DFT results

DFT-PBEsol gives Ag2Ni3Sn2 [C2/m] a density of states within about 0.2 eV of the Fermi level of 0.609 states/eV per atom.
PBE+D3(BJ) gives Fe substituting for Mo (next to 4 S and 2 Se) in Mo2S3Se [P-1] (1 in 8) a lattice constant a of 3.175 Å, a lattice constant b of 5.504 Å, a lattice constant c of 12.59 Å, a mean distance from the doped site to its 6 nearest neighbours of 2.362 Å and a change in volume per atom of -0.673 %.
DFT-PBEsol gives the (100) facet of orthorhombic Ni3Sn [Pmmn] (4.2 Å thick film) a surface energy of 1.63 J/m2.
MACE-MPA-0 (machine-learned potential) predicts that a P_S center (next to 3 Zr) in hexagonal ZrMoS4 [P-6m2] (doped at 1 in 16, biaxially strained by -1.6% in the (0001) plane) (remark: doubtful: it includes the strain energy of another functional's geometry) has a substitution energy of 1.81 eV.
DFT-PBE gives the (11-20) facet of trigonal Ga3SbAs2 [P3m1] (4.2 Å thick film) a surface energy of 0.38 J/m2.
DFT-r2SCAN predicts that a neutral Sn_Te center in rhombohedral SnTe [R-3m] (Te-rich chemical potentials, 32 atoms per supercell, biaxial ε_∥ = +0.75% in (0001)) (remark: doubtful: it includes the strain energy of another functional's geometry) has a formation energy of 1.89 eV.
vdW-DF2 predicts that a nanosheet of Al3GaTe2Se2 (remark: doubtful: it includes the strain energy of another functional's geometry) has a formation energy of -0.55 eV/atom.
optB88-vdW gives a neutral V_Cu center in tetragonal WMoCuAl5 [P4/mmm] (32-atom supercell) a density of states within about 0.4 eV of the Fermi level of 0.183 states/eV per atom.
PBE+D3(BJ) gives a nanosheet of massicot (PbO) (2-layer stack) an electron affinity of 2.30 eV.
DFT-HSE06 gives a neutral V_O center (site 4 of 5) in orthorhombic AlPb2TaO6 [Pmm2] (40-atom supercell) a calculated widest gap near the Fermi level of 1.541 eV and a calculated gap between filled and empty levels of 0.660 eV.
DFT-PBEsol predicts that a neutral H_i center in bixbyite In2O3 [Ia-3] (40-atom supercell) has a largest shift of a host atom of 0.358 Å.
DFT-r2SCAN gives a neutral Al_Ga center in rhombohedral GaAlP2 [R3m] (pure-element reservoirs, 28-atom supercell) (remark: doubtful: it includes the strain energy of another functional's geometry) a formation energy of -0.49 eV.
DFT (LDA) predicts that the (11-20) surface of MoN [P63/mmc] (7.0 Å film) has a surface energy of 2.92 J/m2.
DFT-r2SCAN predicts that rhombohedral La4Hf2ZrO12 [R-3] (remark: doubtful: it includes the strain energy of another functional's geometry) has a formation energy of -3.86 eV/atom.
DFT-r2SCAN gives the (010) facet of orthorhombic AlH3 [Pnnm] (11.0 Å thick film) an ionization energy of 6.58 eV.
DFT-PBEsol gives a (11-20) film of Y2CSe (about 7 Å thick (on the ordered crystal's own axes), with Te for the outermost Se) an electron affinity of 3.00 eV.
optB88-vdW gives the (11-20) surface of TlAlPAs [P3m1] (6.2 Å film) an ionization energy of 5.56 eV.
rSCAN predicts that a thin film exposing the (001) face of NbC (ca. 11 Å thick, outermost niobium exchanged for hafnium) has a calculated band gap of 0.00 eV.
PET-OMat-S (machine-learned potential) predicts that orthorhombic HfZr2Ni3Al3 [Amm2] has a lowest optical phonon at the zone centre (negative if imaginary) of 103.6 cm⁻¹.
DFT-PBEsol predicts that the (11-20) facet of trigonal InGa3P4 [P3m1] (9.9 Å thick film) (remark: doubtful: it includes the strain energy of another functional's geometry) has a surface energy of 0.71 J/m2.
PET-OMat-S (machine-learned potential) predicts that a Fe_Ga center in rhombohedral In3GaAs4 [R3m] (1 in every 4 substituted) has a substitution energy of 1.72 eV.
DFT-PBE predicts that the (10-10) facet of hexagonal WN [P63mc] (10.0 Å thick film) (remark: doubtful: it includes the strain energy of another functional's geometry) has a surface energy of 1.02 J/m2.
SevenNet-0 (machine-learned potential) gives monoclinic FeCo2Pd3 [Cm] (remark: doubtful: it relaxed to a cell whose proportions differ from the given one's by over 8%) a volume of 13.8 Å³/atom.
revPBE gives the (010) facet of beta-Ag2Te [P21/c] (6.6 Å thick film) an ionization energy of 4.63 eV.